B2 rhodium aluminide, pressure: 10 GPa by rSCAN => DOS near EF (about ±0.2 eV) 0.231 states/eV per atom, average Fermi velocity 6.394 10⁵ m/s
ordered Ta0.5Nb0.5N (No. 44), (100) in-plane biaxial strain of -3% by DFT (PBE) => DOS near EF (about ±0.2 eV) 0.074 states/eV per atom
ZrSrC2I2 (No. 8), (001) in-plane biaxial strain of +2.4% by r2SCAN+rVV10 => DOS near EF (about ±0.2 eV) 0.329 states/eV per atom
cesium cobalt trichloride (No. 194), NSP calculation by DFT (PBE) => DOS near EF (about ±0.2 eV) 1.242 states/eV per atom, energy relative to the ferromagnetically initialized state 687.3 meV per Co atom
MnSiS3, isolated sheet by DFT (PBE) => DOS near EF (about ±0.2 eV) 0.417 states/eV per atom, spin polarisation near the Fermi level -45.54 %, maximum spin magnetic moment on a single atom 2.424 μB
Li2PdAl (F-43m) by DFT (PBE) => DOS near EF (about ±0.2 eV) 0.374 states/eV per atom, average Fermi velocity 8.399 10⁵ m/s
Sn4CGe3 (No. 38) by DFT (PBEsol) => DOS near EF (about ±0.2 eV) 0.179 states/eV per atom
tungsten mononitride (No. 194), pressure: 8 GPa by r2SCAN meta-GGA => DOS near EF (about ±0.2 eV) 0.377 states/eV per atom, average Fermi velocity 8.496 10⁵ m/s
AsTe (No. 225), (111)-plane biaxial strain: +1%, cell clamped out of plane by DFT-LDA (remark: doubtful) => DOS near EF (about ±0.2 eV) 0.543 states/eV per atom, average Fermi velocity 14.69 10⁵ m/s
tetragonal perovskite AgCsF3 by DFT-LDA => DOS near EF (about ±0.2 eV) 0.232 states/eV per atom
SnZrS4 (No. 65), using the VSnS4 cell parameters by DFT (PBEsol) => DOS near EF (about ±0.2 eV) 0.110 states/eV per atom
β-ditantalum nitride by PW91 => DOS near EF (about ±0.2 eV) 0.341 states/eV per atom
NaPt4Sb2 (R-3m) by r2SCAN meta-GGA => DOS near EF (about ±0.2 eV) 0.504 states/eV per atom
In2PSb (R3m), at 8 GPa by rSCAN (remark: doubtful) => DOS near EF (about ±0.2 eV) 0.017 states/eV per atom
In4CuAu (No. 97) by DFT (PBEsol) => DOS near EF (about ±0.2 eV) 0.402 states/eV per atom
C15 NbCr2 (Fd-3m), +2% biaxial strain in the (111) plane by LDA (VWN) => DOS near EF (about ±0.2 eV) 1.120 states/eV per atom
Au4PdIn2Sn (Pmm2) by revPBE (remark: doubtful: the k-mesh, or the interpolation on it, may be too coarse) => DOS near EF (about ±0.2 eV) 0.316 states/eV per atom
PbAgF6 (No. 2), using the AgSnF6 cell parameters by PBE+D3(BJ) => DOS near EF (about ±0.2 eV) 0.560 states/eV per atom
zinc telluride (No. 194) by r2SCAN meta-GGA => DOS near EF (about ±0.2 eV) 0.230 states/eV per atom, average Fermi velocity 5.519 10⁵ m/s
C40 niobium disilicide (No. 181), (0001) in-plane biaxial strain of -3.6% by rSCAN => DOS near EF (about ±0.2 eV) 0.418 states/eV per atom
AlB3N2As2 (No. 156), using the AlB3N2P2 cell parameters by DFT-LDA => DOS near EF (about ±0.2 eV) 0.201 states/eV per atom
HfZrTi2Si4 (Pmmm), at 3 GPa by r2SCAN meta-GGA => DOS near EF (about ±0.2 eV) 0.469 states/eV per atom
ReWS4, isolated sheet by r2SCAN meta-GGA => DOS near EF (about ±0.2 eV) 0.469 states/eV per atom
bcc aluminum by DFT (PBE) => DOS near EF (about ±0.2 eV) 0.428 states/eV per atom, average Fermi velocity 16.14 10⁵ m/s
ilmenite TiFeO3 (R-3), +2.4% biaxial strain in the (0001) plane by DFT-LDA => DOS near EF (about ±0.2 eV) 0.362 states/eV per atom, spin polarisation near the Fermi level -100 %, maximum spin magnetic moment on a single atom 3.682 μB, strain energy Es 13.35 meV per atom, avg. in-plane stress (+ = tension) 9.002 GPa [lab value: unstrained TiFeO3 (ilmenite, R-3): ordered moment 4 μB (for Fe)]
Rh3Ge2Se2 (No. 166) by DFT-LDA => DOS near EF (about ±0.2 eV) 0.385 states/eV per atom
Co2Sr2O5 (No. 123), NSP calculation by r2SCAN meta-GGA => DOS near EF (about ±0.2 eV) 1.380 states/eV per atom, energy relative to the ferromagnetically initialized state 905.8 meV per Co atom
cubic barium ruthenate, using the SrRuO3 cell parameters by r2SCAN meta-GGA => DOS near EF (about ±0.2 eV) 0.249 states/eV per atom, spin polarisation near the Fermi level -47.73 %, maximum spin magnetic moment on a single atom 1.551 μB
MoTiN (No. 74), ε_[010] = -1%, uniaxial by DFT (PBEsol) => DOS near EF (about ±0.2 eV) 0.607 states/eV per atom, strain energy Es 1.630 meV per atom, uniaxial stress (tension positive) -3.959 GPa
manganese ditelluride (No. 194) by rev-vdW-DF2 => DOS near EF (about ±0.2 eV) 0.808 states/eV per atom, spin polarisation near the Fermi level -29.61 %, maximum spin magnetic moment on a single atom 2.803 μB, energy per atom referenced to the Pa-3 structure -1.23 meV per atom [lab value: MnTe2 (pyrite, Pa-3): ordered moment 5 μB (for Mn)]
CsCl-type PtHf by DFT (PBE) => DOS near EF (about ±0.2 eV) 0.790 states/eV per atom, average Fermi velocity 6.228 10⁵ m/s, Hill shear modulus 33.41 GPa, Hill-averaged Young's modulus 94.56 GPa, elastic tensor component C11 210.2 GPa, elastic tensor component C12 173.5 GPa
ordered Hf0.5Ti0.5W2 (No. 216) by PW91 => DOS near EF (about ±0.2 eV) 0.441 states/eV per atom